Calculated properties

formula & system & theory & remark & initial-state Zn 1s core-level binding energy shift relative to the Zn average in the defect-free film [eV] & defect-induced initial-state shift in the Zn 1s binding energy of the same atom [eV] \\
\hline
low-density non-crystalline InGaZnO$_4$ (mass density 5.53 g/cm³) & Zn atom (bonded to 4 O; to 5 O without the defect; 3.73 Å from the defect) at an O vacancy holding one H (charge -1; as H on metal; the missing O was bonded to 4 In; nearest metals In at 1.9 Å, In at 2.0 Å, In at 2.5 Å, In at 2.7 Å and Ga at 3.6 Å) & r2SCAN meta-GGA & not checked against measurements; a learned potential made the glass; metals trap two of the electrons, and in HSE06 such forms are almost never as stable as charge +1; includes a lasting rearrangement of the glass; without the cell's charged background, about 0.2 eV higher per unit of positive charge; with the core hole its sign may differ & -0.41 & -0.02 \\